First-principles data

Task: estimate the PBEsol+SOC result for MgNi2Te3 in P6_322 (biaxial ε∥ = -1.6%, (0001) plane).
Answer: volume 20 Å³ per atom

Q: What does MACE-MPA-0 (machine-learned potential) give for Ti3VRu4 in P4/mmm?
A: The volume is 14 Å³ per atom.

Task: estimate the MACE-MPA-0 (machine-learned potential) result for RePd5 in Cmmm.
Answer: volume 15 Å³ per atom

Q: What does r²SCAN give for PbZnS2 in R-3m (pressure: 1.5 GPa)?
A: The volume is 21 Å³ per atom.

Q: What does PBEsol give for V2TiSi2C5 in P3m1?
A: The volume is 11 Å³ per atom.

Task: estimate the SevenNet-0 (machine-learned potential) result for PtRuNiSi3 in Pm (remark: doubtful: it relaxed to a cell whose proportions differ from the given one's by over 8%).
Answer: volume 13 Å³ per atom

Task: estimate the MACE-MPA-0 (machine-learned potential) result for CsRbAuBr4 in Pmmm.
Answer: volume 43 Å³ per atom

Task: estimate the r²SCAN result for In2AgAu3Sn3 in P3m1.
Answer: volume 24 Å³ per atom